compound & symmetry & system & functional & remark & result \\
\hline
WMoPtAl$_{9}$ & P312 & - & DFT-HSE06 & - & density of states within about 0.4 eV of the Fermi level 0.369 states/eV per atom \\
MgAg2Cu & I-4m2 & - & PET-OMat-S (machine-learned potential) & - & lowest optical phonon at the zone centre (negative if imaginary) 101.7 cm⁻¹ \\
Ti$_{6}$CoSe$_{2}$ & P31m & - & DFT-HSE06 & - & density of states within about 0.4 eV of the Fermi level 0.493 states/eV per atom \\
HfTiP & P31m & Sc dopant on a Hf site, site fraction 1/9 & DFT-r2SCAN & - & lattice constant a 6.771 Å; lattice constant c 3.633 Å; mean distance from the doped site to its 11 nearest neighbours 2.883 Å; change in volume per atom 0.255 % \\
H2Ti6O13 & C2/m & neutral O vacancy (site 6 of 7), 42-atom cell, from the pure elements & DFT-PBEsol & - & formation energy 5.33 eV \\
Sr$_{3}$Cr$_{2}$O$_{8}$ & C2 & - & DFT-HSE06 & - & theoretical gap between filled and empty levels 2.286 eV; largest spin moment on one atom 0.831 μB \\
CaFe$_{3}$O$_{4}$ & Pm$\bar{3}$m & - & DFT-PBEsol & - & formation energy -1.30 eV per atom \\
(10$\bar{1}$0) Sr$_{2}$Zn$_{6}$Ga$_{3}$ surface & P$\bar{6}$2m & slab thickness = 6.7 Å & BEEF-vdW & - & work function 3.57 eV \\
rhombohedral bismuth ferrite & - & Se dopant on a Fe site, site fraction 1/8 & DFT-PBEsol & - & substitution energy 3.19 eV \\
In$_{3}$Ga$_{4}$P$_{6}$As & Cm & neutral In vacancy defect (site 3 of 3), supercell size: 28 atoms & DFT-PBEsol & doubtful: the moment doesn't fit the electron count, so bands are partly filled on this k-mesh & net spin moment of the cell 0.658 μB; largest spin moment on one atom 0.158 μB \\
(100) Zn$_{5}$S$_{2}$SeTe$_{2}$ surface & I$\bar{4}$m2 & slab thickness = 4.0 Å & DFT-HSE06 & - & surface energy 0.25 J/m² \\
Ag$_{2}$CuPS$_{4}$ & I$\bar{4}$ & - & PET-OMAD-S+D3(BJ) (machine-learned potential) & - & volume 18.6 Å³ per atom \\
B19 TiAu & Pmma & - & DFT-r2SCAN & - & formation energy -0.48 eV per atom \\
ScCu$_{2}$Al$_{3}$ & P6/mmm & neutral Cu vacancy defect, supercell size: 36 atoms & DFT-PBEsol & - & density of states within about 0.4 eV of the Fermi level 0.315 states/eV per atom \\
Y$_{2}$MnS$_{4}$ & Cmc2$_{1}$ & O dopant on a S site (site 4 of 4), site fraction 1/16 & PBEsol+DMFT & not the ground state & largest lasting moment of a d shell in the paramagnet 4.788 μB; largest instantaneous moment of a d shell 4.810 μB \\
Ni$_{3}$Cu & C2/m & Zn dopant on a Cu site, site fraction 1/9 & DFT-r2SCAN & - & lattice constant a 4.292 Å; lattice constant b 2.473 Å; lattice constant c 8.227 Å; mean distance from the doped site to its 12 nearest neighbours 2.502 Å; change in volume per atom 0.394 % \\